[r²SCAN+rVV10] bare RuAl(110), surface Al atom (bonded to 6 Ru and 3 Al, and to S of the adsorbate; level with the adsorbate-free surface's top heavy atom) beside reacted COS (split into CO (on Ru) and S (on Al and Ru)), coverage 1.00 per nm² (remark: other products may be lower): d_min(Al–Ru) = 2.53 Å, longest Al–Ru bond length = 2.70 Å, shortest Al–Al bond length = 2.91 Å, longest Al–Al bond length = 3.01 Å, d(Al–S_ads) = 2.38 Å